formula; theory; remark; aluminum vacancy formation energy [eV]; Al self-interstitial formation energy [eV]
Al self-diffusion along the symmetric Σ5 [001] tilt boundary with (310) boundary plane in fcc Al; DFT-PBEsol; the same calculation in r2SCAN missed its lab check; 0.61; 0.37